First-principles data

Q: What does harmonic transition-state theory on r²SCAN+rVV10//rev-vdW-DF2 give for the O-transfer step from adsorbed OBO to the Ru(10-15) surface, OBO* → BO* + O* (remark: the same calculation in rev-vdW-DF2 missed its lab check on barriers)?
A: The log10 of the forward rate constant in s⁻¹ at 200 °C is 0.7, the log10 of the forward rate constant in s⁻¹ at 300 °C is 2.9, the log10 of the forward rate constant in s⁻¹ at 400 °C is 4.4 and the common logarithm of the rate constant of the back reaction in s⁻¹ per site, at 300 °C and unit coverages is 0.6.

Task: estimate the rev-vdW-DF2 result for subsurface interstitial B under the Rh(111) surface (1.8 B atoms/nm², most stable site 2.15 to 4.3 Å deep).
Answer: h_B above the clean-surface top atomic plane -3.21 Å, nearest B–Rh separation 2.03 Å and Bader charge on B 0.35 e

Q: What does DD-r²SCAN give for Mg on Ga's site in zinc-blende GaAs (F-43m) (in its lowest form at each charge)?
A: The charge-state -1 relaxation volume, Fermi level pinned to the valence band edge is 7.1 Å³, the defect relaxation volume in charge state -1 at E$_F$ = E$_{CBM}$ is -11.2 Å³, the strain derivative of the defect formation energy, dE_f/dε, for biaxial tension in the (001) plane, q = -1, E$_F$ at the VBM is -38 meV/% and the ∂E$_{form}$/∂ε for [110] uniaxial loading with free lateral relaxation, tensile strain positive, charge -1, Fermi energy at the VBM is -19 meV/%.

Task: estimate the CCSD(T)//ωB97X-D3(BJ) result for the gas-phase reaction CH3C(O)OH + cyclo[CH2SiH2CH2SiH2] → CH3SiH2CH2SiH2OC(CH3)O (second reactant: a molecular model of a carbosilane ring of two Si; surface modeled: a low-k organosilicate) (remark: not checked against measurements).
Answer: ΔH‡(298 K) relative to separated reactants on the singlet surface 103.8 kJ mol⁻¹

Q: What does r²SCAN+rVV10 give for the reaction O-H* + HfCp2Me2 → O-Hf(C5H5)2Me* + CH4 (HfCp2Me2 = bis(cyclopentadienyl)dimethylhafnium) at a full inhibitor layer of acetylacetone (enol) (bound by Hacac + OH* → C5H7O2* + H2O; 3.3 per nm²), less one molecule per cell, on a-HfO$_2$ slab with 6.7 surface OH per nm² (1.19 nm² cell) (remark: a spectator ligand has slipped on or left its metal; an unconfirmed saddle; one patch of a glass that a learned potential made)?
A: The r‡(H–C) for the reacting atoms is 1.51 Å, the r‡(Hf–O) for the reacting atoms is 2.11 Å, the r‡(O–H) for the reacting atoms is 1.11 Å and the r‡(Hf–C) for the reacting atoms is 2.50 Å.

Q: What does r²SCAN+rVV10 give for P42/nmc-phase ZrO$_2$ whose cation sites are 9.38% Ba and whose O sites are 4.69% vacant, the vacancies compensating the dopant (stress-free, one quasi-random Zr29Ba3O61 cell) (remark: this method missed its lab check; the polar phase is strongly distorted; the tetragonal cell is distorted, and is tetragonal only on average)?
A: The energy above the polar orthorhombic phase (Pca2_1) is -53.4 meV per formula unit.

Q: What does HSE06 give for an O vacancy (charge +1; the missing O was bonded to 1 In, 1 Ga and 1 Zn; nearest metals Ga at 1.6 Å, Zn at 1.7 Å, In at 2.3 Å, Zn at 3.4 Å and In at 3.5 Å) in In-Ga-Zn oxide (amorphous, 5:1:3 metal atomic ratio) (remark: not checked against measurements; a learned potential made the glass; it may ionize in a larger cell)?
A: The energy relative to the average of the two neighboring charge states (positive if this form is never stable) is 0.73 eV.

Task: estimate the optB88-vdW//rev-vdW-DF2 result for Ni(cyclo[C(CHCH3)CHCHCHCH]) adsorbed on Si-terminated NiSi2(111) (remark: the same calculation in rev-vdW-DF2 missed its lab check; a bond is so stretched that an adsorbate may be little more than its pieces).
Answer: E$_{form}$ (ref. Ni(s), CH$_4$(g), H$_2$(g)) 5.70 eV

Q: What does RPBE//rev-vdW-DF2 give for the reaction CCCC* → 2 C2* on Al-terminated Al3Ti(110)?
A: The activation barrier relative to the adsorbed reactant is 0.86 eV.

Q: What does scalar-relativistic r²SCAN give for a two-atom system of uncharged B and I in free space (lowest electronic state found, relative to the separate atoms) (remark: not checked against measurements)?
A: The two-body interaction energy at 0.2 Å separation is 5127.8 eV, the two-body interaction energy at 0.25 Å separation is 3207.5 eV, the two-body interaction energy at 0.3 Å separation is 2115.0 eV, the two-body interaction energy at 0.35 Å separation is 1469.3 eV, the two-body interaction energy at 0.4 Å separation is 1066.0 eV and the two-body interaction energy at 0.45 Å separation is 794.5 eV.

Q: What does r²SCAN give for the extrinsic SF on (0001) in magnesium (P6$_3$/mmc) (remark: rough)?
A: The expansion normal to the fault plane is 0.04 Å.

Q: What does PBE0-D3(BJ)/SMD//B3LYP-D4 give for the aqueous cleavage of the Ti-N bond of Ti(NH2)3-NHTi(NH2)3 (a cluster model of a nitrogen-rich nitride of Ti) by OH⁻ (3 further explicit waters, etchant at 1 mol/L, hydrolysis) (remark: this method missed its lab check; includes the metal's uptake of water; the metal may hold too few waters; forms with a further bridge, which can be much lower, were left out)?
A: The free energy of the pre-reaction complex with respect to the isolated reactants at 25 °C is -281.9 kJ mol⁻¹, the activation free energy ΔG‡ for breaking the Ti-N bond at 25 °C (referenced to infinitely separated reactants) is -257.1 kJ mol⁻¹ and the ΔG of the product complex vs. separated reactants (25 °C) is -276.0 kJ mol⁻¹.